V₄MnNiIrSn in P3̄m1, #164 / DFT-r2SCAN / formation energy per atom: -0.34 eV per atom
KPbP in P3m1, no spin / r2SCAN+rVV10 / formation energy per atom: -0.38 eV per atom
Mo₃PN₄ in R3m, #160 / r2SCAN+rVV10 / formation energy per atom: -0.63 eV per atom
Ti₂MoCo₄Al in P4/mmm, #123 / DFT-r2SCAN / formation energy per atom: -0.34 eV per atom
Fe₃Ge in Immm, #71 / DFT-r2SCAN / formation energy per atom: -0.04 eV per atom
Cu2NiWS5 in P21/m / HSE06+D3 / formation energy per atom: -0.46 eV per atom
Ca₄SnBi₄ in P2₁2₁2₁, #19 / DFT-r2SCAN / formation energy per atom: -0.81 eV per atom
TbInZrS5 in Pnma / r2SCAN+rVV10 / formation energy per atom: -1.58 eV per atom